monoclinic HfO2, sulfur on the oxygen site adjacent to titanium on the hafnium site, charge -2, spin 1, on the O site with 3 Hf at a mean 2.08 Å, about C1 symmetry, nucleus: O with 3 Hf at 2.10 to 2.19 Å and 1 Ti at 2.28 Å, 2.28 Å from the atom with the most spin
functional: r²SCAN on HSE06 geometries
net spin on the atom (in its Voronoi cell): 0.028 electrons

rhombohedral Ge1 Te1 [R3m], polar rhombohedral, (01-1-1) plane sheared in the [10-11] direction, all other stresses relaxed to zero
functional: r2SCAN
strain energy (at 1.4% shear strain): 0.4 meV/atom
strain energy (at 2.4% shear strain): 1.2 meV/atom
strain energy (at 3% shear strain): 1.9 meV/atom
strain energy (at 3.5% shear strain): 2.6 meV/atom
strain energy (at 3.9% shear strain): 3.3 meV/atom

initially bare Nb(110), after adsorbing 9.8 F per nm², 0.92 nm² cell
functional: r²SCAN+rVV10
remark: this method missed its lab check on level shifts
work function: 4.65 eV
change in work function from the unmodified surface: -0.04 eV

gas-phase abstraction Rh(EtCp)(chd) + OH → Rh(cyclo[CH2CHCHCHCHCH])(EtCp) + H2O, chd: 1,3-cyclohexadiene
functional: transition-state theory with Eckart tunneling on ωB97M-V//ωB97X-D3(BJ)
remark: not checked against measurements; in ωB97M-V at 300 °C it's limited by collisions, so only an upper bound; part of the path wasn't followed, so the barrier may be higher; overstated, as the saddle lies below the reactants
log10 of the reaction probability per collision (100 °C, high-pressure limit): 0.0
log10 of the reaction probability per collision (200 °C, high-pressure limit): 0.0
log10 of the reaction probability per collision (300 °C, high-pressure limit): 0.0
log10 of the reaction probability per collision (400 °C, high-pressure limit): -0.1

amorphous oxide of In and Ga in the atomic ratio 1:2, O atom (bonded to 2 In and 2 Ga; 2.73 Å from the defect) at an O vacancy (charge +2; the missing O was bonded to 2 In and 1 Ga; nearest metals In at 2.2 Å, In at 2.3 Å, Ga at 2.8 Å, Ga at 3.3 Å and Ga at 3.5 Å)
functional: r2SCAN
remark: not checked against measurements; a learned potential made the glass; includes a lasting rearrangement of the glass; without the cell's charged background, about 0.2 eV higher per unit of positive charge; with the core hole its sign may differ
initial-state O 1s binding-energy shift (relative to its element's mean in the defect-free film): 0.70 eV
initial-state O 1s binding-energy shift (relative to the same atom without the defect): 0.55 eV

amorphous oxide of In and Zn in the atomic ratio 2:1, O atom (bonded to 3 In and 1 Zn; to 4 In and 1 Zn without the defect; 3.09 Å from the defect) at interstitial H (charge -1; as H on metal; nearest metals In at 2.0 Å, In at 2.1 Å, In at 2.8 Å, In at 3.0 Å and Zn at 3.0 Å)
functional: LAK on r²SCAN geometries
remark: such values missed their lab check; a learned potential made the glass; usually not the lowest form at this charge; includes a lasting rearrangement of the glass
quadrupole coupling C_Q of ¹⁷O: 1.09 MHz

ordered Hf0.5Zr0.5O2 [Pc], tungsten on the hafnium site adjacent to interstitial hydrogen, net spin moment: 2 μB for charge -1, 1 μB for charge -2, metastable defect configuration for charge -2
functional: DD-r²SCAN
remark: the host also self-traps holes; such values missed their lab check
emission width at 0 K (hole capture at charge -2): 0.48 eV

otherwise adsorbate-free GaSb(110) surface, reaction PH2* → PH* + H* (decomposition of an adsorbed fragment; the group's H moves to a surface Sb atom that is three or more bonds from its site, and its P atom bonds to a surface Ga atom that is two bonds from its site) at two bonded surface atoms (Ga-PH2 and Sb-H), A = 1.58 nm² per surface cell
functional: RPBE//r²SCAN+rVV10
remark: not checked against measurements; the surface rearranged as it relaxed
reaction energy: 1.54 eV
reaction energy (to the product, at the best site found): 0.70 eV

a-InGaZnO (In:Ga:Zn = 5:1:6), O atom (bonded to 3 In and 1 Zn at 2.02 to 2.32 Å), melt-quench model no. 7, without defects
functional: r²SCAN with semicore states
remark: such values missed their lab check; a learned potential made the glass
quadrupole coupling C_Q of ¹⁷O: 3.09 MHz

gas-phase protonolysis Ni(acac)2 + HCOOH → Ni(HCOO)(acac) + Hacac, Hacac: acetylacetone (enol), acac: acetylacetonate
functional: ωB97X-D3(BJ) (ωB97X-V for some structures)
remark: a ground state's spin is unsure
activation entropy at 298 K and 1 bar (from separated reactants, triplet path): -181.0 J/(mol K)
zero-point contribution to the activation enthalpy (from separated reactants, triplet path): -2.8 kJ/mol

a single F adatom on bare GaAs(110)
functional: r²SCAN+rVV10
remark: this method missed its lab check on barriers
hopping diffusion barrier in the easiest direction: 0.887 eV

a bilayer of HfSSe (Se-Hf-S from the bottom) on HfSe2 sliding from AbC AbC to AbC BcA stacking, sites lettered from the bottom, anions in capitals, strained to a common lattice
functional: r²SCAN+rVV10
remark: not checked against measurements
interlayer binding energy (in AbC AbC stacking): 17.66 meV/Å²
sliding barrier (out of AbC AbC stacking): 27.26 meV per unit cell
sliding barrier per area (out of AbC AbC stacking): 2.279 meV/Å²
sliding barrier (out of AbC BcA stacking): 4.72 meV per unit cell
peak interlayer shear stress (out of AbC AbC stacking): 445 MPa

an antiparallel bilayer of Bi2Se3 sliding from AbCaB CbAcB to AbCaB AcBaC stacking, sites lettered from the bottom, anions in capitals
functional: rev-vdW-DF2
remark: not checked against measurements
lattice constant (fixed at the lone layer's): 4.141 Å
change in the electrostatic potential step (vacuum above minus below): -48.6 mV
switchable 2D polarization (half the magnitude of the change in the vertical dipole per area): 0.215 pC/m
2D elastic constant C11 of one layer: 65.4 N/m
2D elastic constant C12 of one layer: 17.2 N/m

the gas-phase insertion Pt(CH3)3Cp + SiHCl → Pt(SiHClCH3)(CH3)2Cp
functional: ωB97M-V//ωB97X-D3(BJ)
remark: this method missed its lab check on activation energies
activation enthalpy at 298 K (from separated reactants, singlet path): 22.6 kJ/mol

the aqueous half-reaction [Ir(NH3)3(H2O)3]⁴⁺ + e⁻ ⇌ [Ir(NH3)3(H2O)3]³⁺
functional: r²SCAN-D4/SMD//B3LYP-D4 with 12 explicit outer waters
remark: the method's mean absolute error on like measurements is 0.30 V; a species often fell apart among outer waters
standard reduction potential vs SHE: 1.77 V

amorphous oxide of In and Zn in the atomic ratio 1:5, Zn atom (bonded to 4 O; 3.71 Å from the defect) at an O vacancy with one H 2.3 Å away (charge -1; as H on metal; the missing O was bonded to 1 In and 4 Zn; the metals nearest to the vacant site are Zn at 1.5 Å, Zn at 1.7 Å, Zn at 2.0 Å, Zn at 2.4 Å and In at 2.4 Å)
functional: r2SCAN
remark: not checked against measurements; a learned potential made the glass; it may ionize in a larger cell; metals trap two of the electrons, and in HSE06 such forms are almost never as stable as charge +1; without the cell's charged background, about 0.2 eV higher per unit of positive charge; with the core hole its sign may differ
initial-state Zn 1s binding-energy shift (relative to its element's mean in the defect-free film): -0.31 eV
initial-state Zn 1s binding-energy shift (relative to the same atom without the defect): -0.05 eV

alpha-CaF2, missing fluorine atom, overall spin moment 0 μB when the defect charge is +1, 1 μB when it is 0
functional: HISS
remark: this method missed its lab check
transition level above valence band (+1/0): 8.58 eV
transition level below conduction band (+1/0): 2.02 eV

a 2-atom Ti cluster on β-Si3N4(10-10) with 4.5 NH2 and 4.5 NH per nm², unreacted with the surface
functional: rev-vdW-DF2
remark: the same calculation in r2SCAN+rVV10 missed its lab check; may include a change of the surface itself; rests on an intact structure that is metastable against reacting with the surface; the flat form isn't level
energy of the heaped or upright form less the flat-lying form: 0.66 eV

ZrCl4 on AlN(10-10) with OH on all top Al sites and H on all top N sites, one per site, associative (non-dissociative) adsorption at 1.08 nm⁻²
functional: r²SCAN+rVV10
remark: the surface is metastable, as it has a lower form
net Bader charge on the adsorbate: -0.12 e
vacuum level shift on adsorption: 1.50 eV

gas-phase reaction HfF4 + PH3 → Hf(PH2)F3 + HF
functional: CCSD(T)//ωB97X-D3(BJ)
remark: the same calculation in ωB97M-V missed its lab check on transition metals' reaction enthalpies
reaction enthalpy at 298 K: 164.2 kJ/mol

surface reaction SiH3N(C(CH3)(NCH(CH3)2))(CH(CH3)2)(ads) → iPr-amd(ads) + SiH3(ads) on CoSi2(111) with Si termination, iPr-amd: N,N'-diisopropylacetamidinate
functional: rev-vdW-DF2
remark: this method missed its lab check; a lower, chelated state may have been missed
activation barrier from the adsorbed reactant: 0.79 eV

orthorhombic Ir1 Si1 [Pnma], molybdenum on the silicon site, Δμi ≤ 0 and vacancy E_f ≥ 0 as the only bounds on the rich limits, no limits from other compounds
functional: optB86b-vdW on r²SCAN geometries
remark: not checked against measurements
solution energy (Ir-rich, Mo from bulk Mo): 1.05 eV
solution energy (Si-rich, Mo from bulk Mo): 2.34 eV

(101)-oriented α-cristobalite SiO2 with a single-silanol surface concentration of 4.9 × 10¹⁴ cm⁻², Cl atom (in Cl3HMoO2; bonded to Mo; accepting 2 H bonds from O; one of 2 alike) of the adsorbed product of the step O-MoCl4* + H2O2 → O-MoCl3(OOH)* + HCl (earlier: MoCl5 binds at O-H and loses Cl as HCl), coverage 0.61 × 10¹⁴ cm⁻²
functional: r²SCAN ΔSCF on r²SCAN+rVV10 geometries
remark: its lab check passed, but had no case like this; the product may have lower forms
core-level Cl 2p3/2 binding energy (from the vacuum level of the adsorbate-free surface, calibrated to one measured line): 204.60 eV

a single Zr adatom at a close-packed step of Ta(110)
functional: transition-state theory on RPBE with PBEsol's prefactor
remark: the same calculation in r2SCAN+rVV10 missed its lab check on barriers
rate per path of descending the step by a hop (25 °C): 2e-13 s⁻¹
rate per path of descending the step by a hop (100 °C): 2.1e-08 s⁻¹
rate per path of descending the step by a hop (250 °C): 0.012 s⁻¹
rate per path of descending the step by a hop (400 °C): 18 s⁻¹

bare Cu(110), ordered monolayer of the amine C8H19N (R-NH2 → RNH2*, R = octyl), 4.46 molecules per nm², 2 per cell
functional: rev-vdW-DF2
remark: not checked against measurements; a thicker slab binds a little more weakly
reaction energy per molecule (from the uncoated surface and the gas, negative if favourable): -1.36 eV
reaction energy per area (from the uncoated surface and the gas, negative if favourable): -6.1 eV/nm²

Ruddlesden-Popper Sr5Ti4O13 with 1 Ti replaced by Sn per 2 formula units, stress-free C2 structure
functional: r²SCAN+rVV10
remark: not checked against measurements
effective coordination number of Ti: 6
largest displacement of Ti from its ideal site: 0.11 Å
mean bond length of Sn: 2.035 Å
shortest bond of Sn: 2.033 Å
effective coordination number of Sn: 6
largest displacement of Sn from its ideal site: 0.01 Å

TaSi2(10-12) surface reaction SiH3Cl* → SiH2Cl* + H* (Si-terminated slab, 11.8 at./nm² of preadsorbed Si), in-plane cell area 1.53 nm²
functional: optB88-vdW//rev-vdW-DF2
remark: the same calculation in rev-vdW-DF2 missed its lab check on clean surfaces' barriers; it binds differently on the clean surface
energy of the transition state less that on the clean surface, both relative to the gas: 0.85 eV

wurtzite GaN, indium on the gallium site adjacent to the nitrogen self-interstitial, net spin moment: 2 μB for charge +1, 1 μB for charge 0, metastable defect configuration for charge 0
functional: DD-r²SCAN
remark: the pair isn't bound at some charges
mass-weighted displacement ΔQ between the charge states (+1/0): 3.58 amu^½ Å
largest displacement of an atom between the charge states (+1/0): 0.49 Å

gaseous VCl3(NEt2), name: trichloro(diethylamido)vanadium
functional: binary-encounter-Bethe (BEB) theory on G0W0 levels//ωB97X-D3(BJ)
remark: not checked against measurements
total electron-impact ionization cross section at 70 eV: 27.5 Å²
total electron-impact ionization cross section at 100 eV: 26.7 Å²
total electron-impact ionization cross section at 200 eV: 21.1 Å²
total electron-impact ionization cross section at 500 eV: 12.4 Å²
total electron-impact ionization cross section at 1000 eV: 7.50 Å²

a-InGaZnO (In:Ga:Zn = 10:1:1), In atom (bonded to 5 O at 2.09 to 2.35 Å), melt-quench model no. 5, without defects
functional: LAK on r²SCAN geometries
remark: such values missed their lab check, which had only other elements; a learned potential made the glass
quadrupole coupling C_Q of ¹¹⁵In: -246 MHz

interstitial boron in a stack of a-HfO2 and a-SiO2 between (001)-oriented TiN electrodes, enriched by 1.7 O atoms per nm², 1.5 Å from the electrode's outer plane at interface 1 (with the amorphous HfO2), 8.6×10¹³ per cm²
functional: HSE06
remark: one site in one model
number of Bader electrons that the electrode gains from the defect: 1.72
Bader charge of the B atom: 2.32 e

calcium interstitial in amorphous Zr2Al2O7, EF at midgap
functional: r2SCAN
remark: not checked against measurements; a learned potential made the glass
most stable charge state: 2 e